hydroxylated (-111) face of monoclinic-phase HfO<sub>2</sub> bearing 2.3 terminal and 2.3 bridging OH groups per square nanometer, surface Hf atom (bonded to 6 O, and to O of the adsorbate; 1.8 Å below the adsorbate-free surface's top heavy atom) beside intact adsorbed MoO2Cl2, coverage 0.76 per nm² / r2SCAN on r2SCAN+rVV10 geometries / ground-state Bader charge of Hf: 2.65 e / net Bader charge of the core-ionized hafnium atom, core-hole charge included: 2.81 e
Si<sub>2</sub>ON<sub>2</sub> (disilicon dinitride oxide) (space group Cmc2<sub>1</sub>, no. 36), Au<sub>i</sub> defect / HSE06 (remark: a lower state may be missing; the carriers may be the host's own; a further charge may be stable; this method missed its lab check) / maximum stable charge state, q<sub>max</sub>: 1 e / lower end of the stable charge-state range: -1 e